| Crystal | System | Method | Remark | Result |
|---|---|---|---|---|
| amorphous TiO2 surface with an OH density of 4.1 nm⁻² | reaction C2H5O* + H2O → EtOH + OH* at a full inhibitor layer of ethanol (bound by EtOH + OH* → C2H5O* + H2O; 4.1 per nm²), supercell area 1.46 nm², p_gas = 10 Pa | transition-state theory on HSE06-D3(BJ)//r²SCAN+rVV10 | r2SCAN+rVV10 missed its lab check on layers' densities and losses; one patch of a glass that a learned potential made; the loss may only thin the layer | log10 of the net rate per site in s⁻¹, ignoring competing reactions (150 °C) 0.3; log10 of the net rate per site in s⁻¹, ignoring competing reactions (250 °C) 0.3; log10 of the net rate per site in s⁻¹, ignoring competing reactions (350 °C) 0.4; log10 of the net rate per site in s⁻¹, ignoring competing reactions (450 °C) 0.5 |
| amorphous HfO2 surface with an OH density of 6.7 nm⁻² | reaction [I]* + HfCp(NMe2)3 → NMe2* + [I]Hf(C5H5)(NMe2)2 (HfCp(NMe2)3 = (cyclopentadienyl)tris(dimethylamido)hafnium) at a full inhibitor layer of iodoethane (bound by EtI → C2H5* + I*; 1.7 per nm²), less one molecule per cell,, supercell area 1.19 nm², p_gas = 10 Pa | transition-state theory on rev-vdW-DF2//r²SCAN+rVV10 | not checked against measurements; in the adsorbed product the ligand only bridges to the surface; one patch of a glass that a learned potential made; other bonds change too; with estimated vibrations | log10 of the net rate per site in s⁻¹, ignoring competing reactions (150 °C) -9.6; log10 of the net rate per site in s⁻¹, ignoring competing reactions (250 °C) -8.5; log10 of the net rate per site in s⁻¹, ignoring competing reactions (350 °C) -7.7 |